We ran the study of doping limits (r2SCAN, against HSE06's band edges) on Ga2TeSe2 [Cc] and found that its p-type doping limit above the valence-band top is -0.30 eV, its n-type doping limit below the conduction-band bottom is 0.09 eV and its higher doping limit is 0.09 eV.

We ran the study of doping limits (r2SCAN+rVV10, against HSE06's band edges) on chalcopyrite copper gallium telluride and found that its p-type doping limit above the valence-band top is -0.41 eV, its n-type doping limit below the conduction-band bottom is 0.76 eV and its lower doping limit is -0.41 eV.

When Ba2Sc2O5 [Ima2] is calculated with the study of doping limits (r2SCAN, against HSE06's band edges), the p-type doping limit above the valence-band top is 0.65 eV and the n-type doping limit below the conduction-band bottom is 0.57 eV.

We ran the study of doping limits (r2SCAN, against HSE06's band edges) on NaTaSiO5 [C2/c] and found that its p-type doping limit above the valence-band top is 1.60 eV.